{"formula": "4H-SiC", "sg": "P63mc", "case": "Be on Si's site, in its lowest form at each charge", "xc": "DD-r²SCAN", "remark": "not checked against measurements", "(2-/-) defect level above the top of the valence band [eV]": 1.36, "∂(ε(-1/-2) − E_VBM)/∂P [meV/GPa]": -3, "pressure derivative of the (-1/-2) level depth below the conduction-band minimum [meV/GPa]": 6, "expt.": "SiC (phase not stated): defect level above the valence band = 0.42 eV (for Be, Hall mobility, acceptor, one of two levels of double acceptor, simplified analysis, Hall measurements)"}
{"formula": "a-InGaZnO4", "case": "O atom (bonded to 2 In and 2 Zn; 3.12 Å from the defect) at interstitial H (charge +1; as a hydroxyl; nearest metals Zn at 2.3 Å, Ga at 2.5 Å, Zn at 2.6 Å, Ga at 2.7 Å and Zn at 3.4 Å)", "xc": "DFT (r2SCAN)", "remark": "not checked against measurements; a learned potential made the glass; without the cell's charged background, about 0.2 eV higher per unit of positive charge; with the core hole its sign may differ", "initial-state O 1s core-level binding energy shift relative to the O average in the defect-free film [eV]": 0.08, "O 1s binding energy shift in the initial-state approximation, relative to the same atom without the defect [eV]": 0.60}
{"formula": "polar Pca2₁ HfO2 with cation-site fractions of 6.25% Si and 6.25% Ce", "case": "mechanically free, single Hf28Si2Ce2O64 SQS, monodomain, long axis as 1, polarization as 3, sign of P taken from the fluorite reference", "xc": "DFT-PBEsol", "remark": "not checked against measurements", "piezoelectric tensor component d33 [pm/V]": -3.7, "piezoelectric tensor component d31 [pm/V]": -4.0, "piezoelectric tensor component d32 [pm/V]": -3.3, "piezoelectric tensor component d15 [pm/V]": -4.8, "piezoelectric tensor component d24 [pm/V]": 10.6, "clamped-film piezoelectric coefficient d33,f along c [pm/V]": -5.88}
{"formula": "Si–O bond cleavage in SiF3-OSi(OH)3 (a cluster model of SiO2) by HF2⁻ in aqueous solution", "case": "associative pathway, 3 additional explicit waters, etchant concentration 1 mol/L", "xc": "r²SCAN-D4/SMD//B3LYP-D4", "remark": "this method missed its lab check; in ωB97M-V/SMD it lies below a neighboring minimum, so is no barrier from that side", "ΔG(TS3, H transfer) vs. separated reactants at 25 °C [kJ mol⁻¹]": -54.4}
{"formula": "α-cristobalite SiO2(101) with OSiMe3 and OH coverages of 2.4 and 2.4 nm⁻²", "case": "C atom (in C2H6N; bonded to 3 H and N; C-N 1.46 Å; one of 2 alike) of reacted Sn(NMe2)4 (split into C4H12N2Sn (with no bond to the surface), C2H6N (on Si) and C3H9N (with CH3 from the slab, with no bond to the surface)), coverage = 0.61/nm2", "xc": "r²SCAN ΔSCF on r²SCAN+rVV10 geometries", "remark": "not checked against measurements; one of several forms of this termination; other products may be lower", "C 1s CLS w.r.t. C coordinated to 3 H and 1 N in a free Sn(NMe2)4 molecule [eV]": -0.26, "C 1s core-electron binding-energy shift excluding final-state relaxation, relative to C coordinated by 3 H and N in gas-phase Sn(NMe₂)₄ [eV]": 0.21, "final-state (screening) part of the C 1s shift (relative to C bonded to 3 H and N in gaseous Sn(NMe2)4) [eV]": -0.47}
{"formula": "model 2 of the SiO2/Si(001) interface", "case": "O atom (bonded to 2 Si at 1.63 to 1.65 Å with an angle of 157°; 4.6 Å from the defect's centre; 0.5 Å into the amorphous SiO2 from the interface) at a regular Si-Si bond with added 2 F (charge 0; 1.1 Å into the Si from the interface) in a stack", "xc": "hybrid DFT (HSE06)", "remark": "one small model of the interface", "net charge on O from ground-state IAO population analysis [e]": -0.90}
{"formula": "Li interstitial inside the layer of free-standing monolayer 2H-WSe2", "xc": "hybrid DFT (HSE06)", "remark": "the same atoms are lower as another defect; such sites, shapes and spins missed their lab check", "nearest-neighbour Li–W distance in charge state 0 [Å]": 2.26, "net Bader charge of Li in the 0 charge state [e]": 0.79, "nearest-neighbour Li–W distance in charge state -1 [Å]": 2.26, "net Bader charge of Li in the -1 charge state [e]": 0.79, "total spin magnetisation (q = -2) [μ_B]": 1, "nearest-neighbour Li–W distance in charge state -2 [Å]": 2.26}
{"formula": "rutile TiO2 with 1 Y for Ti and 1 F for O in 16 formula units", "case": "lowest arrangement found, stress-free, space group Cm, the ideal rutile cell's axes a ≤ b, single domain at 0 K and fixed strain", "xc": "r²SCAN+rVV10 with PBEsol's Born charges and ε∞", "remark": "this method missed its lab check; the rutile cell can't hold a distortion that may lower it; functionals disagree on how polar it is; seems to include a switch that may be irreversible; the cell is polar, so this may be a frozen ferroelectric's response; undoped rutile TiO2 comes out much too soft", "ΔD/(ε_0 ΔE) along b between E = ±1 MV/cm": 240, "change in b-axis polarization from 0 to 1 MV/cm, for the stiffer sign of the field [μC cm⁻²]": 16.32, "stored energy density at 1 MV/cm along the b axis for the stiffer field polarity [J/cm³]": 6.43, "induced polarisation along the b axis at 1 MV/cm (softer polarity) [μC cm⁻²]": 26.07, "volumetric capacitive energy density at 1 MV cm⁻¹ along b, for the field sign giving the larger induced polarization [J/cm³]": 7.67}
{"formula": "amorphous indium gallium zinc oxide with an atomic ratio of In:Ga:Zn = 3:1:2", "case": "O atom (bonded to 1 Ga and 3 Zn; 3.36 Å from the defect) at an O vacancy holding one H (charge +1; as H on metal; the missing O was bonded to 3 In; nearest metals In at 2.1 Å, In at 2.2 Å, In at 2.6 Å, Zn at 3.3 Å and Zn at 3.5 Å)", "xc": "LAK on r²SCAN geometries", "remark": "such values missed their lab check; a learned potential made the glass", "¹⁷O C_Q [MHz]": -3.35}
{"formula": "LaGaBi2", "sg": "P6/mmm", "case": "r2SCAN structure", "xc": "r²SCAN + spin-orbit coupling", "remark": "without dispersion, so weakly bound layers or chains may lie too far apart", "ballistic conductance per unit area across the (0001) plane [×10¹⁵ S/m²]": 0.225, "ballistic conductance per unit area across the (10-10) plane [×10¹⁵ S/m²]": 0.113, "ballistic conductance per unit area across the (11-20) plane [×10¹⁵ S/m²]": 0.113, "ballistic conductance per unit area across the (10-11) plane [×10¹⁵ S/m²]": 0.215}
{"formula": "a-Al2O3-coated a-InGaZnO4", "case": "In atom (bonded to 5 O at 2.14 to 2.22 Å; 0.6 Å into the amorphous Al2O3 from the interface) in a stack", "xc": "HSE06 ΔSCF", "remark": "atoms' shifts narrowly missed their lab check; one small model of the interface; the band offset between the layers probably has the wrong sign", "In 3d CLS vs. mean BE inside a-InGaZnO4 [eV]": 0.11}
{"formula": "RhCl(CO)2 + O → RhCl(CO) + CO2 reaction with all species adsorbed on Rh(111)", "xc": "optB88-vdW//rev-vdW-DF2", "remark": "the same calculation in rev-vdW-DF2 missed its lab check; the saddle is only one stage's, and another may be higher; a lower path, on which other bonds change too, may exist; DFT didn't follow the whole path", "barrier height from the separately adsorbed reactants [eV]": 1.60}
{"formula": "gaseous AlCl2(NHtBu)", "case": "name: (tert-butylamido)dichloroaluminium", "xc": "PBE0-D3(BJ)//ωB97X-D3(BJ)", "ionisation energy (vertical) [eV]": 9.03}
{"formula": "SiCl4 adsorbed on hydroxylated β-Ga2O3(010), with 5.8 terminal OH and 5.8 bridging OH per nm²", "case": "coverage 0.73 per nm², intact", "xc": "r²SCAN+rVV10", "remark": "at best metastable, as a reacted form is lower in r2SCAN+rVV10; a bond of the surface opens", "Q_Bader(adsorbate), net [e]": 0.18, "vacuum level shift ΔE_vac due to adsorption [eV]": 0.50}
{"formula": "magnesium-doped wurtzite ZnO (50% of cation sites) with dopants only in alternate basal planes", "case": "supercell of Zn24Mg24O48, σ_ij = 0 for all components", "xc": "DFT-PBEsol", "remark": "not checked against measurements", "thickness-extensional coupling factor squared, k_t² [%]": 15.7}
{"formula": "amorphous In-Zn oxide (In:Zn = 1:3)", "case": "O atom (bonded to 4 Zn; 3.45 Å from the defect) at an O vacancy (charge 0; the missing O was bonded to 4 Zn; nearest metals Zn at 1.5 Å, Zn at 1.9 Å, Zn at 2.2 Å, Zn at 2.3 Å and Zn at 3.3 Å)", "xc": "LAK on r²SCAN geometries", "remark": "such values missed their lab check; a learned potential made the glass; includes a lasting rearrangement of the glass", "¹⁷O C_Q [MHz]": 1.90}
{"formula": "elementary step cyclo[CH2CH2CH2CHCHCH]* → 1,3-CHD* + H* over Mo(110)", "case": "chd: 1,3-cyclohexadiene", "xc": "optB88-vdW//rev-vdW-DF2", "remark": "the same calculation in rev-vdW-DF2 missed its lab check", "transition-state energy relative to the adsorbed reactant [eV]": 0.38}
{"formula": "the reaction TaF5* + Si* → TaF4* + SiF* on Si-terminated TaSi2(10-12)", "xc": "rev-vdW-DF2", "remark": "this method puts whole depositions too far uphill", "ΔE_r (each adsorbed species calculated separately) [eV]": -0.61}
{"formula": "cobalt (Co)", "sg": "P63/mmc, no. 194", "case": "brittle cleavage along a (0001) sheet of Sc solutes occupying Co lattice sites, scandium sheet concentration 4.78/nm², equivalent to 1 in every 4 primitive planar cells, neutral supercell, split at an interlayer distance of 1.98 Å", "xc": "r²SCAN+rVV10 on rescaled PBEsol geometries", "remark": "not checked against measurements", "change in the work of rigid separation from the pure host value, per scandium atom [eV]": -0.37, "ideal cleavage strength (rigid separation, estimated at the opening where the PBEsol stress peaks) [GPa]": 33.0, "relative change in maximum cleavage stress compared with the pristine crystal, estimated at the PBEsol peak-stress separation [%]": -10.5}
{"formula": "GaN(0001) with H background coverage around the reaction site", "case": "reaction CH3* + H* → CH4(g) (recombinative desorption) at two neighbouring top atoms (B-CH3 and Ga-H), θ_H = 0.75 ML, cell area 1.05 nm²", "xc": "transition-state theory on rev-vdW-DF2//r²SCAN+rVV10", "remark": "r2SCAN+rVV10 missed its lab check on barriers", "log k (base 10, s⁻¹) relative to an intermediate as the starting state, T = 700 °C": 2.3, "log k (base 10, s⁻¹) relative to an intermediate as the starting state, T = 900 °C": 4.2, "log k (base 10, s⁻¹) relative to an intermediate as the starting state, T = 1100 °C": 5.6}
{"formula": "aqueous-phase oxidation of Ge(SiH3)2(OH)-SiH3 (a cluster representing SiGe) at the Ge-Si bond by the HO2⁻ ion", "case": "reactants plus 3 explicit H2O, etchant conc. 1 M, multistep oxidative route", "xc": "ωB97M-V/SMD//B3LYP-D4", "remark": "this method missed its lab check", "electronic energy of the entrance-channel complex relative to the separated-reactant asymptote [kJ mol⁻¹]": -45.0, "electronic energy of the Si–O bond-forming first transition state with respect to the separated reactants [kJ mol⁻¹]": -33.9, "electronic energy of the first intermediate relative to the separated reactants (with the bond whole) [kJ/mol]": -60.5, "electronic energy ΔE of the second TS (rupture of the Ge–Si bond) measured from the separated reactants [kJ mol⁻¹]": -43.9, "electronic energy of the second intermediate relative to the separated reactants (with the bond broken and nothing in its place) [kJ/mol]": -73.4, "electronic energy of the third transition state relative to the separated reactants (Ge-O forms and O-O breaks) [kJ/mol]": -31.5}
{"formula": "gallium nitride (GaN)", "sg": "P63mc, no. 186", "case": "cadmium at a substitutional gallium site at the extrinsic stacking fault on the (0001) plane, charge state -1", "xc": "DFT (r2SCAN)", "Bader charge of Cd at the site nearest the fault plane [e]": 0.99, "nearest-neighbour distance of Cd at the site closest to the fault plane [Å]": 2.172, "Bader charge of Cd far from the fault [e]": 1.01, "nearest-neighbor distance of Cd far from the fault [Å]": 2.18}
{"formula": "OH-covered Cu2O(100) (5.6 bridging OH per nm²), a model for native Cu oxide", "case": "reaction [C4H12NSi]* + Ru(tmm)(CO)3 → [C4H12NSi]Ru(tmm)(CO)2* + CO (Ru(tmm)(CO)3 = tricarbonyl(trimethylenemethane)ruthenium) at a full inhibitor layer of bis(dimethylamino)dimethylsilane (bound by SiMe2(NMe2)2 + H* → SiC4H12N* + C2H7N; 1.4 per nm²), less one molecule per cell,, 1.43 nm² surface unit cell", "xc": "rev-vdW-DF2//r²SCAN+rVV10", "remark": "not checked against measurements; an unconfirmed saddle", "apparent activation energy relative to the separated reactants [eV]": 1.56, "surface reaction barrier starting from the adsorbed state [eV]": 2.13}
{"formula": "gaseous IrS2", "case": "name: iridium disulfide", "xc": "CCSD(T)//ωB97X-D3(BJ)", "remark": "not checked against measurements; spin-contaminated", "first VDE of the corresponding monoanion [eV]": 3.31}